Ca₆Co(CN₂)₂N₃ [#18] by r2SCAN and PBEsol+U → highest electromechanical coupling k² in the thickness-shear mode 4.3 %, maximum clamped-film piezoelectric constant e_31,f 0.64 C/m², energy-harvesting figure of merit FOM_max 3.2 GPa